Calculated properties

crystal; space group; system; functional; remark; result
[SnF(OH)2]− in water; -; trigonal pyramidal, singlet; ωB97M-V/SMD//B3LYP-D4 with no outer waters; -; "intrinsic atomic orbital charge on Sn 1.05 e; intrinsic atomic orbital charge on the F ligand -0.74 e; mean intrinsic atomic orbital charge per hydroxide ligand -0.65 e; intrinsic atomic orbital charge on the most positive H 0.371 e"
(2×1) Si(100) with Cl on every dimer atom, one each; -; "etch step (*Si)GeCl3 + *Si-Cl → *Si-*Si + GeCl4(g), where the two that stay were already bonded before the step (GeCl4 leaving, with a neighbour's Cl; once the site has reacted with 2 Cl2; Ge in place of the reacting Si atom), 1.18 nm² cell"; r2SCAN+rVV10; "this method missed its lab check on desorption; includes the strain of a crowded layer"; reaction energy (to the separated products) 0.05 eV
oxygen vacancy in 2:3:1 amorphous In-Ga-Zn oxide (In:Ga:Zn cation ratio); -; 174-atom sample no. 4; HISS; "a learned potential made the glass; not checked against measurements; the highest saddle's energy is only estimated; corrected for the glass's own relaxation"; long-range migration barrier from the deepest site (charge +2) 1.16 eV
α-cristobalite SiO2(101) slab with single (Q3) silanols at a coverage of 4.9 nm⁻²; -; "surface O atom (bonded to H and Si, and to Mg of the adsorbate; level with the adsorbate-free surface's top heavy atom) beside the adsorbed product of the step O-H* + MgCp2 → O-Mg(C5H5)* + CpH, coverage 0.61 per nm²"; r2SCAN on r2SCAN+rVV10 geometries; the product may have lower forms; "Bader charge of O (ground state) -1.46 e; Bader charge of O (with the core hole, counting its charge) -0.97 e"
gas-phase reaction NiCl2 + NH3 → NiCl(NH2) + HCl; -; -; transition-state theory on ωB97M(2)//PBE0-D3(BJ); "not checked against measurements; the saddle lies below the separated products; the barrier from the reactants' complex may be much higher"; "log10 of the rate per molecule in s⁻¹ under 100 Pa of the co-reactant (200 °C) -3.4; log10 of the rate per molecule in s⁻¹ under 100 Pa of the co-reactant (300 °C) -2.0; log10 of the rate per molecule in s⁻¹ under 100 Pa of the co-reactant (400 °C) -1.0"
(H2)_i in a-InZnO (In:Zn = 2:1); -; mean over sites beside voids; HISS + transition-state theory with r2SCAN prefactors; "a learned potential made the glass; not checked against measurements; only 4 of 8 sites gave a value"; "log10 of the lowest-barrier hop's rate per second (charge 0, from H2 to one H on metal and a hydroxyl, at 100 °C) 4.6; log10 of the lowest-barrier hop's rate per second (charge 0, from H2 to one H on metal and a hydroxyl, at 250 °C) 6.7; log10 of the lowest-barrier hop's rate per second (charge 0, from H2 to one H on metal and a hydroxyl, at 400 °C) 7.8"
amorphous Si3N4 with surface densities of 4.3 NH2 and 4.3 NH per nm²; -; "RuO4 adsorbed on a full inhibitor layer of methanesulfonic acid (bound by MeSO3H + NH2* → CH3SO3* + NH3; 3.4 per nm²), 1.16 nm² cell"; HSE06-D3(BJ)//r2SCAN+rVV10; "not checked against measurements; one patch of a glass that a learned potential made; the slab has a lower form"; molecular adsorption energy (negative if bound) -0.60 eV
rock-salt columbium carbide; Fm-3m, cubic; -; DFT-HSE06; not checked against measurements; product ρλ of resistivity and mean free path (constant mean free path) 7.18 ×10⁻¹⁶ Ω m²
polar Pca2₁ phase of HfO2 with 6.25 cat.% Be and compensating vacancies on 3.12% of O sites; -; stress-free, one quasi-random Hf30Be2O62 cell, uniform polarization reversal through the tetragonal structure; r2SCAN+rVV10; the tetragonal structure is distorted; "volume per cation site (at the transition state) 33.09 Å³; calculated band gap (at the transition state) 4.6 eV"
zinc-blende indium monoarsenide; -; iron replacing indium (Fe_In), neutral, 5 unpaired electrons, 1e20 defects/cm³; PBEsol (partly with r2SCAN force constants) + T-matrix and Boltzmann transport; "the same calculation in r2SCAN missed its lab check; leaves out scattering by the defect's spin or reorientation; the host's gap nearly or wholly closes in this functional"; "mean phonon-defect scattering rate from the force-constant change alone (0.5 THz) 0.071 ns⁻¹; mean phonon-defect scattering rate from the force-constant change alone (1 THz) 2.5 ns⁻¹; mean phonon-defect scattering rate from the force-constant change alone (1.5 THz) 35 ns⁻¹; mean phonon-defect scattering rate from the force-constant change alone (2 THz) 22 ns⁻¹"
C2H4 adsorbed on bare Pt(111); -; coverage 0.94 per nm², intact; vdW-DF2; the same calculation in r2SCAN+rVV10 missed its lab check; adsorption energy (negative if bound) -0.82 eV
pair of neutral F and Bi atoms in vacuum; -; lowest electronic state found, head-on collision, by centre-of-mass energy; scalar-relativistic MP2; not checked against measurements; "distance of closest approach (at 300 eV) 0.750 Å; distance of closest approach (at 1000 eV) 0.527 Å; distance of closest approach (at 3000 eV) 0.3575 Å"
polar Pca2₁ phase of ZrO2 with 6.25 cat.% Ni and compensating vacancies on 3.12% of O sites; -; stress-free, one quasi-random Zr30Ni2O62 cell; DFT-HSE06; not checked against measurements; mean optical permittivity 4.60
the 180° domain wall on (10-10) in wurtzite Zn0.500Mg0.500O; -; the zigzag inversion boundary IDB*, one random arrangement of 216 sites; LDA on r2SCAN+rVV10 geometries; not checked against measurements; "wall energy 169 mJ/m²; mean barrier for the wall to move one step, held flat 217 mJ/m²"
twin boundary on the (-301) plane of β-Ga2O3; -; -; DFT-r2SCAN; -; "shortest Ga-Ga distance 3.04 Å; shortest Ga-O distance 1.80 Å; shortest O-O distance 2.42 Å"
gas-phase dissociative electron attachment e⁻ + ZnH(OtBu) → Zn(OtBu)⁻ + H; -; -; r2SCAN-D4//ωB97X-D3(BJ); not checked against measurements; thermochemical threshold energy at 0 K 1.76 eV
rutile TiO2 with 1 Mg for Ti and 1 O vacancy in 8 formula units; -; lowest arrangement found, (001) film at -2% biaxial strain, space group Cm, the ideal rutile cell's axes a ≤ b; PBEsol on r2SCAN+rVV10 geometries; not checked against measurements; "mean Born effective charge of O along a -2.81 e; mean Born effective charge of O along b -2.81 e; mean Born effective charge of O along c -3.15 e"
rearranged form of amorphous InGaZnO4 with OH, after replacing 3.4 OH per nm² by Cl; -; reaction OH(surface) + 1/2 Cl2(g) → Cl(surface) + 1/2 O2(g) + 1/2 H2(g), 1.16 nm² cell; r2SCAN+rVV10; "not checked against measurements; a rebuilt layer, which a real surface needn't reach; one patch of a glass that a learned potential made"; mean reaction energy (from zero up to this coverage) 0.87 eV
Al_In with added H near the a-HfO2/a-In2O3 interface; -; 3.0 Å into the amorphous In2O3 from interface 1; DFT-HSE06; "one site in one model; a metastable level; the glass itself may hold the carrier; this method missed its lab check"; transition level above valence band of amorphous In2O3 (+2/+1) 0.81 eV
aqueous cleavage of the Si-N bond of Si(NHSiH3)2F-NHSiH3 (a cluster model of silicon nitride) by water (helped by NH4⁺); -; 3 further explicit waters, etchant at 1 mol/L, associative path; PBE0-D3(BJ)/SMD//B3LYP-D4; this method missed its lab check; "Gibbs energy of the reactant complex relative to the separated reactants (25 °C) 25.9 kJ/mol; Gibbs energy of the first transition state relative to the separated reactants (Si-O forms, 25 °C) 59.2 kJ/mol; Gibbs energy of the first intermediate relative to the separated reactants (adduct, 25 °C) 46.5 kJ/mol; Gibbs energy of the second intermediate relative to the separated reactants (adduct, 25 °C) 70.2 kJ/mol; Gibbs energy of the third intermediate relative to the separated reactants (adduct, 25 °C) 69.2 kJ/mol; Gibbs energy of the fourth intermediate relative to the separated reactants (adduct, 25 °C) 19.9 kJ/mol"
an N vacancy near the interface of Al2O3 on GaN(0001); -; 6.2 Å into the GaN from interface 2, the N face, (000-1), of GaN against Al2O3, at a site bonded to 4 Ga; DFT-HSE06; "one site in one model; a metastable level; this method missed its lab check"; "vertical level above valence band of GaN (charge +3 to +2) 1.39 eV; relaxation energy after the vertical transition (charge +3 to +2) 0.96 eV; vertical level above valence band of GaN (charge +2 to +3) -0.45 eV; relaxation energy after the vertical transition (charge +2 to +3) 0.88 eV; mass-weighted displacement ΔQ between the charge states (+3/+2) 4.0 amu^½ Å"
interstitial C near the interface of SiO2 with the polar 4H-SiC faces, (0001) and (000-1); -; 0.9 Å into the amorphous SiO2 from interface 2, the C face, (000-1), of 4H-SiC against SiO2, bonded to 2 O + 1 Si at charge +1, bonded to 2 O + 2 Si at charge -2; DFT-HSE06; "one site in one model; the defect moves or rebonds away from this site; its depth differs with its charge; this method missed its lab check"; isotropic C-13 hyperfine coupling of the atom with the most spin (charge state -1) 132.1 MHz
gas-phase dissociation RuCpEt(CO)⁻ (rearranged) → RuCpEt⁻ + CO; -; -; ωB97M-V//ωB97X-D3(BJ); "not checked against measurements; far from the other functionals"; dissociation energy at 0 K 2.33 eV
N(CH3)3* dissociation to CH3N(CH2)CH3* + H* on the (110) face of the γ phase of TiAl, Al-terminated; -; -; harmonic transition-state theory on RPBE//rev-vdW-DF2; -; "log10 of the forward rate constant in s⁻¹ (200 °C) -4.8; log10 of the forward rate constant in s⁻¹ (300 °C) -1.7; log10 of the forward rate constant in s⁻¹ (400 °C) 0.4; log10 of the backward rate constant in s⁻¹ (300 °C, per site at unit coverages) -0.1; log10 of the reaction probability per collision from the gas (300 °C) -16.4"
wurtzite gallium mononitride; P63mc, hexagonal; magnesium–vacancy complex (Mg_Ga–V_N), charge 0, atom: Ga with 3 N at 1.95 Å, 1.9 Å from the defect; r2SCAN ΔSCF; such values missed their lab check, which had only other elements; "core-level Ga 2p binding-energy shift (relative to the perfect crystal) 0.23 eV; initial-state part of the Ga 2p shift (relative to the perfect crystal) 0.59 eV; final-state (screening) part of the Ga 2p shift (relative to the perfect crystal) -0.36 eV"
Br in place of one W atom 2.2 Å below the W(110) surface; -; -; BEEF-vdW on rescaled rev-vdW-DF2 geometries; the same calculation in rev-vdW-DF2 missed its lab check on pure metals; "substitution energy (Br taken from gaseous HBr minus ½ H2, W returned to solid W) 5.22 eV; segregation energy (from the like site 4.4 Å deep, negative if this site is favored) -0.03 eV"
niobium monoarsenide (NbAs); I41md, tetragonal; free-standing (001) slab, 0.59 nm thick,, 4 atomic layers, unlike faces with the top one Nb-terminated, with 8.3 N atoms/nm² adsorbed in an ordered layer on the top face, 300 K, current along the more conductive in-plane <100> axis; RPBE on rescaled r2SCAN geometries; not checked against measurements; "ballistic conductance per width (Fermi level shifted by -0.2 eV) 6.19 G₀/nm; ballistic conductance per width (Fermi level shifted by -0.1 eV) 6.98 G₀/nm; ballistic conductance per width (Fermi level shifted by +0.1 eV) 4.59 G₀/nm; ballistic conductance per width (Fermi level shifted by +0.2 eV) 3.64 G₀/nm"
non-crystalline In–Ga–Zn oxide with [In]:[Ga]:[Zn] = 2:1:1; -; "Ga atom (bonded to 6 O; 3.88 Å from the defect) at an O vacancy (charge +2; the missing O was bonded to 2 Ga and 1 Zn; nearest metals Zn at 2.0 Å, Ga at 2.2 Å, Ga at 2.3 Å, Ga at 2.5 Å and Ga at 3.3 Å)"; LAK on r2SCAN geometries; "such values missed their lab check; a learned potential made the glass"; quadrupole coupling C_Q of ⁷¹Ga -25.7 MHz
the aqueous conversion of [Ga(C3H10N2)(H2O)4]³⁺ (octahedral, singlet, ligand bound by 2 amine N) to [Ga(C3H11N2)(OH)(H2O)4]³⁺ (octahedral, singlet, ligand bound by 1 amine N, protonated at amine N); -; "balanced by liquid water; ligand, in any protonation state: 1,3-diaminopropane"; PBE0-D3(BJ)/SMD//B3LYP-D4 with no outer waters; not checked against measurements; standard Gibbs energy change at 25 °C 7.4 kJ/mol
bare Mo(110); -; ordered monolayer of the phosphonic acid C10H6F17O3P (R-PO(OH)2 → RPO3* + H2, R = 1H,1H,2H,2H-perfluorodecyl), 3.58 molecules per nm², 1 per cell; optB88-vdW on rev-vdW-DF2 geometries; "not checked against measurements; noisy by about 0.05 eV"; work function of the uncoated surface 4.85 eV
titanium disilicide (TiSi2); Fddd, orthorhombic; titanium diffusion via vacancies, self-diffusion, axes a < b < c, rich limits set by the pure elements or spontaneous vacancies, ignoring other compounds; PBEsol on r2SCAN geometries; "the same calculation in r2SCAN missed its lab check; an upper bound; diffusion in real samples may be far faster"; "activation energy of diffusion with equilibrium vacancies (Ti-rich) 8.00 eV; activation energy of diffusion with equilibrium vacancies (Si-rich) 5.99 eV"
the gas-phase dissociative electron attachment e⁻ + GeMe2(NH2) → GeMe2 + NH2⁻; -; -; ωB97M-V//ωB97X-D3(BJ); "not checked against measurements; a structure keeps a stray imaginary mode"; thermochemical threshold energy at 0 K 1.80 eV